Calculated properties

F on C's site next to Ti on Si's site in 4H-SiC (space group P63mc) (in its lowest form at each charge) was studied in DD-r2SCAN (remark: not checked against measurements), where its lowest eigenvalue of the elastic dipole tensor in charge state +1, with the Fermi level at the VBM (positive for lattice expansion) equals 1.5 eV, its intermediate principal value of the elastic dipole tensor (positive = expansive) for charge state +1, Fermi level at the VBM equals 8.5 eV and its highest principal component of the elastic dipole tensor, P_max (charge state +1, Fermi level at the valence band maximum, positive for expansion of the host) equals 21.7 eV. BH3 on B-precovered Ru(10-15) (11.8 B/nm²) (simulation cell of 1.35 nm² in the surface plane) was studied in rev-vdW-DF2, where its q_Bader(ads) equals -0.21 e, its work-function difference between the surface with and without the adsorbate equals -0.03 eV and its highest-frequency harmonic mode of the adsorbate equals 2462 cm-1. An In atom (neighbours O at 2.05, 2.16, 2.19, 2.21, 2.36 and 2.60 Å; nearest metal Zn at 3.18 Å; 4.51 Å from the defect) at an O vacancy with one H 3.1 Å away (charge 0; as H on metal; the missing O was bonded to 2 In and 2 Ga; the metals nearest to the vacant site are Zn at 2.2 Å, In at 2.2 Å, In at 2.3 Å, In at 2.5 Å and Ga at 3.6 Å) in amorphous In-Ga-Zn oxide (In:Ga:Zn = 3:2:1) was studied in LAK on r2SCAN geometries (remark: a learned potential made the glass; it may ionize in a larger cell; this form is never the stable one in HSE06), where its atomic s spin population ρ_s in the PAW sphere equals 0.010 electrons, its l = 1 projected spin population in the atom's PAW augmentation sphere equals 0.002 electrons and its n_d↑ − n_d↓ in the atom's PAW sphere equals 0.000 electrons. Within r2SCAN-D4/SMD//B3LYP-D4, acid hydrolysis of the Si–O bond in the SiGe cluster model SiH2(GeH3)-OH by aqueous H3O⁺ (explicit solvation by 3 further H2O, 1 mol dm⁻³ etchant, by an associative mechanism) (remark: this method missed its lab check; in ωB97M-V/SMD it lies below a neighboring minimum, so is no barrier from that side; probably too high, as the hydronium must stay beside the bond) is found to have a ΔG‡(TS1) vs. separated reactants (Si–O formation + H transfer, 25 °C) of 41.7 kJ mol⁻¹ and a ΔG(separated reactants → TS2) for Si–O bond cleavage with transfer of hydrogen at 25 °C of 44.0 kJ mol⁻¹. Within r²SCAN, Hf0.25Zr0.75O2 in the tetragonal P42/nmc structure with Y replacing 6.25% of the cations, charge-balanced by vacancies on 1.56% of the O sites (zero external stress, random alloy modelled by one Zr23Hf7Y2O63 SQS) (remark: the same calculation in r2SCAN+rVV10 missed its lab check) is found to have a ⟨ε^S⟩, static relative permittivity of 55.7, a minimum principal static dielectric constant (clamped, constant strain) of 20.7, an intermediate principal static dielectric constant at constant strain of 64.5 and a largest principal low-frequency dielectric constant, clamped (fixed strain) of 81.8. Within r²SCAN, Sn substituting for Ni at the Σ3 (111)[1-10] symmetric tilt grain boundary in CsCl-type NiAl (one solute atom per 0.57 nm²) (remark: not checked against measurements) is found to have a minimum segregation energy over all sites, relative to a substitutional site in bulk NiAl (negative if bound) of -1.37 eV. Within optB88-vdW//rev-vdW-DF2, the decomposition of adsorbed SiCl4 to adsorbed SiCl3 and adsorbed Cl on silicon-terminated tetragonal WSi2(112) with 4.8 preadsorbed chlorine atoms per square nanometer (simulation cell of 1.24 nm² in the surface plane) (remark: the same calculation in rev-vdW-DF2 missed its lab check on clean surfaces' barriers; the barrier may be too high, as the path starts above the reactants' lowest state; the surface itself rearranges; the layer rearranges into a higher form than its reference, and a lower one may exist) is found to have an E_a from the adsorbed reactant of 1.61 eV and a transition-state energy referenced to the vapour-phase reactant of 1.24 eV. Within rev-vdW-DF2, the Mg_2 cluster on a 1T-PtSe2 monolayer (adsorbed without reacting with the surface) (remark: the same calculation in r2SCAN+rVV10 missed its lab check) is found to have an energy of the non-flat (heaped or upright) geometry referenced to the flat-lying geometry of 0.41 eV. The reaction O-In(acac)2* + H2O → O-In(OH)(acac)* + Hacac (co-reactant's ligand exchange; following O-H* + In(acac)3 → O-In(acac)2* + Hacac; the grafted In is bonded to one O and one OH of the surface) on SiO2(101) (α-cristobalite, 4.9 single silanols/nm²) (periodic cell with a 1.63 nm² cross section) was studied in HSE06-D3(BJ)//r2SCAN+rVV10, where its lowest unoccupied energy level of the product slab with respect to vacuum, without any gaseous by-product equals -2.30 eV. An O atom (in C3H9O3Ti; bonded to C and Ti, and to Ti of the surface) of the adsorbed product of the step O-H* + Ti(OMe)4 → O-Ti(OMe)3* + MeOH on hydroxylated anatase TiO2(001), with 4.7 terminal OH per nm² (coverage 0.78 per nm²) was studied in PBEsol ΔSCF on r2SCAN+rVV10 geometries (remark: not checked against measurements; the real surface's full reconstruction is left out; the product may have lower forms), where its core-level O 1s binding-energy shift (relative to O bonded to C and Ti in gaseous Ti(OMe)4) equals 0.25 eV. Within r²SCAN, Ti diffusion along the coincidence interface of Ru(0001) with Ta-terminated WC-type TaN(0001) (16:13 lattice match, 13.9° rotation, strains of 2.2% and 2.2% in TaN) (remark: this method missed its lab check; an idealized interface) is found to have an energy of substitutional Ti relative to the lowest-energy Ti configuration there of 0.00 eV and an energy of the Ti_Ru–v_Ru pair above the most favourable Ti configuration there of 1.35 eV. The reaction Al-N + NH3 → Al-NH2 + H-N of one molecule with one Al-N bond in glassy Al3O3N (at a representative 1.92 Å Al–N bond, with the attacked Al coordinated by 2 O and 2 N, and the leaving N by 4 Al at 100°, 101° and 113° to that bond) was studied in rev-vdW-DF2 on r2SCAN+rVV10 geometries (remark: barely checked against measurements; a learned potential made the glass; other bonds change too; probably about 0.2 eV too low, to judge by coupled cluster on molecules; the search is unsure in glasses with a metal; includes the molecule's move from another atom, where it may react more easily), where its activation energy relative to the molecule's lowest-energy state next to the bond equals 2.01 eV. Within r2SCAN+rVV10, Br on the clean (-111) surface of monoclinic HfO2 (adsorbate surface density 0.76 × 10¹⁸ m⁻²) is found to have a total Bader charge summed over the adsorbate atoms, net of nuclear charge of -0.33 e, a ΔE_vac on adsorption of 0.06 eV and an absolute value of the Hirshfeld magnetic moment on the adsorbate of 0.47 μB. W incorporated on the Ta sublattice (WTa) in rock-salt TaC was studied in RPBE (remark: not checked against measurements), where its relaxation volume ΔV_rel equals -1.6 Å3, its formation energy sensitivity to equibiaxial tensile strain in the (001) plane, ∂E_form/∂ε equals 51 meV/% and its strain coefficient of the formation energy for uniaxial stress along [100], tension positive equals 22 meV/%. Cd diffusing by the vacancy mechanism in RuSi (space group Pm-3m, cubic) (replacing ruthenium, with a ruthenium-site vacancy as its partner) was studied in RPBE on r2SCAN geometries (remark: not checked against measurements; may not be converged with the cell's size), where its solute–vacancy binding energy (positive = attractive) equals 0.29 eV. the reaction Ir(acac)3* → Ir(CH3C(O)CC(CH3)O)(acac)2* + H* on Ir(111) precovered with 3.7 CO per nm² (1.61 nm² cell, acac: acetylacetonate) was studied in RPBE//rev-vdW-DF2, where its ΔE_TS relative to the clean surface (gas-phase reference for both) equals 1.43 eV.